DFT results

In₅BN₄P₂ (P3m1, #156), germanium-on-indium substitution (site 1 of 5), substituted fraction x = 1/15 by PET-OMat-S+D3(BJ) (machine-learned potential) -> substitutional energy 0.31 eV
hcp cobalt(0001) surface (P6₃/mmc, #194), 12.1 Å slab by PBE -> electronic density of states near the Fermi level (within about 0.2 eV) 0.833 states/eV per atom, electron spin polarization in an energy window around E_F -64.39 %, maximum local spin moment 1.808 μ_B
Zn₅Se₄Te(100) surface (I-4m2, #119), 6.1 Å slab by PBEsol -> CBM depth below vacuum 3.75 eV
Zr2AlRu3 (P-3m1) by AM05 (remark: doubtful: it includes the strain energy of another functional's geometry) -> ΔH_mix relative to ZrRu (Pm-3m) and AlRu (Pm-3m) -41.37 meV per atom
Co₃NiSi₈ (I4/mmm, #139), neutral native cobalt interstitial, calculated in a cell of 24 atoms by PBEsol -> maximum displacement of a host atom from its unrelaxed position 0.108 Å
AlB2-type NbB2 (P6/mmm), neutral Nb vacancy, 24-atom cell, Nb-rich by SCAN (remark: doubtful: it includes the strain energy of another functional's geometry) -> ΔE_f 1.84 eV
cassiterite (tin dioxide), (001) surface plane, 6.4 Å slab by LDA (remark: doubtful: it includes the strain energy of another functional's geometry) -> surface energy σ 2.06 J/m²
rocksalt silver fluoride (Fm-3m, #225) by PBEsol -> unit-cell edge length a 4.886 Å, theoretical density 7.223 g cm⁻³, mean NN distance 2.443 Å, mean separation ⟨d⟩ between silver and its 6 closest neighbors 2.443 Å [observed: a = 4.92 Å (cF8), density = 7.076 g/cm³ (rock salt (B1))]
Ru3Pt (Imm2), (100) surface, 4.1 Å film by PBE (remark: doubtful: it includes the strain energy of another functional's geometry) -> surface energy σ 2.73 J/m²
SnGeS₃Se (P1, #1), arsenic-on-sulfur substitution (site 1 of 3), substituted fraction x = 1/18 by r²SCAN -> net spin magnetisation per cell 1 μ_B, maximum local spin moment 0.345 μ_B
Lu₃ScGa₂Al₂O₁₂ (R3, #146) by r²SCAN -> hole eff. mass (directional harmonic avg.) 2.679 m_0
actinium dihydride (AcH₂) (Fm-3m, #225), neutral hydrogen vacancy, hydrogen-rich, 48 atoms/cell by r2SCAN+D3(BJ) -> ΔE_f 1.60 eV
Mg₂ZnO₃(10-10) surface (P-3m1, #164), 10.4 Å slab by PBEsol -> surface energy σ 2.69 J/m²
BiI3-type ferric chloride, freestanding sheet, 3 layers thick by LDA (remark: not the ground state) -> calculated electronic band gap 0.18 eV
D023 zirconium trialuminide, yttrium-on-zirconium substitution, dopant: Y, 25% by r²SCAN -> unit-cell edge length a 4.042 Å, cell parameter along the c axis 17.35 Å, ⟨d⟩ from the doped site to its 12 NNs 2.955 Å, ΔV_atom/V_atom 3.021 %
Rb2O (R-3m), (10-11) surface, 7.3 Å film by PBE -> CBM depth below vacuum 1.46 eV
WSTe (R3m, #160), freestanding sheet, 1L by vdW-DF (remark: doubtful) -> CBM depth below vacuum 3.05 eV
CdCuGe (Ima2, #46), bismuth-on-germanium substitution, substituted fraction x = 1/8 by PBE (remark: doubtful: it includes the strain energy of another functional's geometry) -> substitutional energy 0.18 eV
Ba₃ZrSn₂O₉ (P4/mmm, #123), neutral lithium at an interstitial site, calculated in a cell of 30 atoms by r²SCAN -> maximum displacement of a host atom from its unrelaxed position 0.349 Å
lead(II) oxide (PbO) (P4/nmm, #129), freestanding sheet, 3 layers thick by LDA -> ionization potential (IP) 4.55 eV
cubic niobium-tin, neutral tin vacancy, calculated in a cell of 32 atoms by r²SCAN -> average outward movement of the atoms coordinating the defect site -0.033 Å, maximum displacement of a host atom from its unrelaxed position 0.034 Å
SbGaSe₂Te (C2/m, #12), freestanding sheet, 2 layers thick by PBE+D3(BJ) (remark: doubtful: the cells may differ in a second way, such as a distortion that only some of them made, so their differences needn't come from the stated change) -> energy of cleavage 0.16 J/m²
InGa4As2P3 (P1) by GFN1-xTB (tight binding) -> bulk elastic modulus 67 GPa
antifluorite K2O (Fm-3m), (110) surface, 6.7 Å film by HSE06 -> CBM depth below vacuum 1.37 eV